Sn$_3$ZrHf$_2$N$_8$ [P1], neutral V$_\text{N}$ center (site 5 of 8), 28-site supercell; DFT-PBEsol; mean outward shift of the defect site's first shell of neighbours: -0.150 Å; largest shift of a host atom: 0.213 Å
ZrSiC$_2$ [P3m1], neutral V$_\text{Zr}$ center (site 1 of 3), 36-site supercell; DFT-PBEsol; mean outward shift of the defect site's first shell of neighbours: -0.154 Å; largest shift of a host atom: 0.264 Å
ZnAgCeAs$_2$ [P3m1], neutral Ag$_\text{As}$ center (4-fold site), 30-site supercell; DFT-PBE; mean outward shift of the defect site's first shell of neighbours: 0.023 Å; largest shift of a host atom: 0.156 Å
CsCl-type SiRu [Pm$\bar{3}$m], neutral Si$_\text{Ru}$ center, 32-site supercell; DFT-PBEsol; mean outward shift of the defect site's first shell of neighbours: 0.045 Å; largest shift of a host atom: 0.045 Å
SnGe2SeTe2 [P3m1], neutral Ge-on-Se antisite, 24-atom cell; DFT (r2SCAN); mean outward shift of the defect site's first shell of neighbours: -0.117 Å; largest shift of a host atom: 0.143 Å
iron [I4/mmm], neutral V$_\text{Fe}$ center, 32-site supercell; DFT-PBE; mean outward shift of the defect site's first shell of neighbours: -0.018 Å; largest shift of a host atom: 0.039 Å
tungsten sulfoselenide [P$\bar{3}$m1], neutral V$_\text{W}$ center (next to 6 S), 36-site supercell; r2SCAN+D3(BJ); mean outward shift of the defect site's first shell of neighbours: 0.040 Å; largest shift of a host atom: 0.319 Å
tantala [Cmmm], neutral V$_\text{O}$ center (site 3 of 3), 28-site supercell; DFT-PBEsol; mean outward shift of the defect site's first shell of neighbours: -0.203 Å; largest shift of a host atom: 0.204 Å
TaMo3N4 [P-3m1], neutral Ta vacancy, 32-atom cell; DFT-PBE; mean outward shift of the defect site's first shell of neighbours: 0.017 Å; largest shift of a host atom: 0.088 Å
ZnCd$_2$MgO$_4$ [P3m1], neutral V$_\text{O}$ center (next to 1 Cd and 3 Mg), 32-site supercell; DFT-PBEsol; mean outward shift of the defect site's first shell of neighbours: -0.032 Å; largest shift of a host atom: 0.378 Å
ZrHf$_3$S$_8$ [C2/m], neutral V$_\text{Hf}$ center (site 2 of 2), 24-site supercell; PBE+D3(BJ); mean outward shift of the defect site's first shell of neighbours: -0.028 Å; largest shift of a host atom: 0.072 Å
GaInSc$_2$O$_6$ [R3], neutral V$_\text{Sc}$ center (site 1 of 2), 40-site supercell; DFT-PBEsol; mean outward shift of the defect site's first shell of neighbours: 0.210 Å; largest shift of a host atom: 0.261 Å
beta-silicon nitride, neutral V$_\text{N}$ center (site 1 of 2), 42-site supercell; DFT-PBE; mean outward shift of the defect site's first shell of neighbours: -0.080 Å; largest shift of a host atom: 0.080 Å
GeSiO$_4$ [P2$_1$], neutral V$_\text{O}$ center (site 1 of 4), 24-site supercell; DFT-PBEsol; mean outward shift of the defect site's first shell of neighbours: -0.277 Å; largest shift of a host atom: 0.383 Å
Ga$_8$Se$_5$S$_3$ [Cm], neutral V$_\text{Se}$ center (site 1 of 5), 32-site supercell; PBE+D3(BJ); mean outward shift of the defect site's first shell of neighbours: -0.106 Å; largest shift of a host atom: 0.451 Å
monoclinic sodium hydroxide [P2$_1$/m], neutral V$_\text{H}$ center, 24-site supercell; DFT-PBEsol; mean outward shift of the defect site's first shell of neighbours: -0.199 Å; largest shift of a host atom: 0.430 Å
Ga4AsSb3 [Amm2], neutral As-on-Sb antisite (site 2 of 2), 32-atom cell; DFT-PBE; mean outward shift of the defect site's first shell of neighbours: -0.125 Å; largest shift of a host atom: 0.137 Å
HgCa [Cmmm], neutral Ca$_\text{Hg}$ center, +1% biaxial strain in the (110) plane, 32-atom supercell; DFT-PBEsol; mean outward shift of the defect site's first shell of neighbours: 0.188 Å; largest shift of a host atom: 0.192 Å
Ga$_3$InN$_4$ [P3m1], neutral V$_\text{N}$ center (site 3 of 4), 32-site supercell; DFT-PBEsol; mean outward shift of the defect site's first shell of neighbours: -0.054 Å; largest shift of a host atom: 0.273 Å
ReMoS$_2$Te$_2$ [Imm2], neutral S$_\text{Mo}$ center, 24-site supercell; DFT (r2SCAN); mean outward shift of the defect site's first shell of neighbours: -0.175 Å; largest shift of a host atom: 0.209 Å
sulvanite copper niobium sulfide, neutral V$_\text{Nb}$ center, 32-site supercell; DFT-PBEsol; mean outward shift of the defect site's first shell of neighbours: -0.143 Å; largest shift of a host atom: 0.156 Å
Zn$_4$MgSe$_3$Te$_2$ [Cm], neutral Zn$_\text{Te}$ center (next to 4 Zn), 30-site supercell; DFT (r2SCAN); mean outward shift of the defect site's first shell of neighbours: -0.168 Å; largest shift of a host atom: 0.819 Å
AlAuFeMn [F$\bar{4}$3m], neutral Au$_\text{Mn}$ center, 32-site supercell; DFT-PBEsol; mean outward shift of the defect site's first shell of neighbours: 0.054 Å; largest shift of a host atom: 0.100 Å
fluorite-type lutetium dihydride, neutral V$_\text{H}$ center, 24-site supercell; DFT (r2SCAN); mean outward shift of the defect site's first shell of neighbours: -0.002 Å; largest shift of a host atom: 0.023 Å